{"compound": "GaAl3As2P2", "space_group": "Pm", "method": "r²SCAN", "Hill shear modulus [GPa]": 49.64, "Hill-averaged Young's modulus [GPa]": 124.1, "Hill-averaged Poisson ratio": 0.250, "HV (empirical estimate) [GPa]": 7.496, "longitudinal sound velocity vl (polycrystalline) [km s⁻¹]": 6.536, "shear sound speed (polycrystalline) [km s⁻¹]": 3.774}
{"compound": "WMo4S4Se6", "space_group": "Cm", "system": "sheet, 1 layer", "method": "HSE12", "electron effective mass [m_0]": 0.39}
{"compound": "Na3AlAs2", "space_group": "Ibam", "system": "neutral missing As atom, simulation box of 48 atoms", "method": "HLE16", "calculated highest occupied to lowest unoccupied eigenvalue gap [eV]": 0.811}
{"compound": "Ga2AlN2As", "space_group": "Imm2", "system": "(100) surface, 5.1 Å film", "method": "MACE-MPA-0 (machine-learned potential)", "surface energy [J m⁻²]": 0.95}
{"compound": "ScAlGe (100)", "space_group": "Cmcm", "system": "9.8 Å thick film", "method": "HSE", "mean density of states in a window of roughly ±0.2 eV centred on EF [states/eV per atom]": 0.333}
{"compound": "RuAl6Si2", "space_group": "P-62m", "method": "r²SCAN", "mean density of states in a window of roughly ±0.2 eV centred on EF [states/eV per atom]": 0.277}
{"compound": "Ti2CrCoPt2Al2", "space_group": "P-4m2", "system": "neutral antisite Co on the Ti sublattice, simulation box of 32 atoms", "method": "GGA-PBEsol", "mean radial displacement of the defect's first coordination shell (positive outward) [Å]": -0.043, "largest host-atom relaxation distance [Å]": 0.110}
{"compound": "RuCo3Ni2Cu2", "space_group": "P-1", "method": "DFT-LDA", "mean density of states in a window of roughly ±0.4 eV centred on EF [states/eV per atom]": 1.444, "degree of spin polarisation around EF [%]": -37.37, "max. atomic spin moment ms [μB]": 1.408}
{"compound": "Pb3Hg3SeTe2S3", "space_group": "Cm", "method": "PET-OMAD-S (machine-learned potential)", "shear sound speed (polycrystalline) [km s⁻¹]": 0.887, "elastic Debye temperature θD [K]": 96.46}
{"compound": "HfAuZn4", "space_group": "P6/mmm", "method": "GGA-PBEsol", "mean density of states in a window of roughly ±0.4 eV centred on EF [states/eV per atom]": 0.356}
{"compound": "Ca5Ga2Al", "space_group": "Fmmm", "system": "neutral missing Ca atom (8-fold site), simulation box of 32 atoms", "method": "HSE", "mean density of states in a window of roughly ±0.4 eV centred on EF [states/eV per atom]": 0.583}
{"compound": "TaRhNiZn", "space_group": "I-4m2", "system": "Ta-site Ti, sublattice concentration 1/8", "method": "GGA-PBEsol", "remark": "doubtful: the average over energy may be far from the value at the Fermi level itself, and can even change the other way", "mean density of states in a window of roughly ±0.4 eV centred on EF [states/eV per atom]": 0.444}